Calculated properties

Calculations on the reaction O-[C3H9Si]* + HfCp2Me2 → O-Hf(C5H5)2Me* + [C3H9Si]Me (HfCp2Me2 = bis(cyclopentadienyl)dimethylhafnium) at a full inhibitor layer of (dimethylamino)trimethylsilane (bound by SiMe3(NMe2) + H* → SiC3H9* + C2H7N; 2.8 per nm²), less one molecule per cell, on a-SiO2 (4.1 OH/nm²) (1.45 nm² supercell) with HSE06-D3(BJ)//r2SCAN+rVV10 (remark: not checked against measurements; an unconfirmed saddle; one patch of a glass that a learned potential made; the slab has a lower form) yield a transition-state energy (relative to the separated reactants) of 1.24 eV and an activation barrier (from the adsorbed state) of 2.10 eV.

Calculations on the reaction [C2H3O2]* + MoO2(acac)2 → acac* + [C2H3O2]MoO2(acac) (MoO2(acac)2 = bis(acetylacetonato)dioxomolybdenum) at a full inhibitor layer of acetic acid (bound by AcOH + NH2* → C2H3O2* + NH3; 4.3 per nm²), less one molecule per cell, on NH2/NH-terminated amorphous Si3N4 (4.3 NH2/nm², 4.3 NH/nm²) (1.16 nm² supercell) with HSE06-D3(BJ)//r2SCAN+rVV10 (remark: not checked against measurements; a higher saddle may lie on the way; a structure isn't fully relaxed; from a constrained structure, not a true saddle; its edge-sharing tetrahedra may be unusually reactive; one patch of a glass that a learned potential made; the slab has a lower form) yield a transition-state energy (relative to the separated reactants) of 2.56 eV.